DFT results

Q: What does r²SCAN+rVV10 give for an isolated slab with 6 metal-atom layers built from bulk ferroelectric Pca21 HfO₂ in the (010) orientation (polar axis c, 2×1 cell, bare, doped with 2 N for O and 1 O vacancy per 53 Å² cell, dopants in the second cation layer at the face with the higher vacuum level before doping) (remark: not checked against measurements)?
A: The mean cation-only coordination number of N is 4, the mean distance from N to its bonded neighbours is 2.145 angstrom, the average net Bader charge per N atom is -1.73 e, the minimum N–oxygen vacancy separation is 2.82 angstrom, the N–N nearest-neighbour separation is 3.10 angstrom and the shortest distance from O vacancy to N is 4.48 Å.